Computed values

bare W(110) vs. a-SiO2 (4.1 OH/nm²), initial uptake of trichloro(cyclopentadienyl)hafnium after the inhibitor bis(dimethylamino)dimethylsilane (100 Pa; a layer with a one-molecule gap in each cell wherever it stays), p_precursor = 10 Pa
functional: transition-state theory on optB88-vdW//r²SCAN+rVV10 (no better than guessing on published processes)
remark: r2SCAN+rVV10 missed its lab check on sticking probabilities; first steps on ideal surfaces, not a film's selectivity; one patch of a glass that a learned potential made; the slab has a lower form; this approach missed its lab check on selectivity; uptake on SiO2 may be too high; uptake on W(110) may be too high
log10 of the relative uptake rate on W(110) versus SiO2 at 150 °C: 2.1
log10 of the relative uptake rate on W(110) versus SiO2 at 250 °C: 2.7
log10 of the relative uptake rate on W(110) versus SiO2 at 350 °C: 3.0